Computed values

Crystal & Method & Remark & Substitutional Ru energy relative to the most stable Ru site there [eV] & Energy of the Ru–vacancy pair on the Rh lattice sites above the Ru ground-state configuration there [eV] \\
\hline
Ru diffusion along the symmetrical [1-10] tilt boundary (Σ = 3, (111) boundary plane) in face-centred cubic Rh & DFT-PBEsol & the same calculation in r2SCAN missed its lab check & 0.00 & 1.81 \\